[PBE] ordered Mg0.5Cd0.25Zn0.25Te [P3m1], neutral interstitial Li atom (Li_i), 32-atom supercell, referenced to the pure elements: formation energy E_f = 0.17 eV
[PBE] Co, (111)-oriented slab, ≈10-Å-thick layer (remark: doubtful: a missing or small moment may come from starting with too little spin, or none): E_vac − E_F = 5.20 eV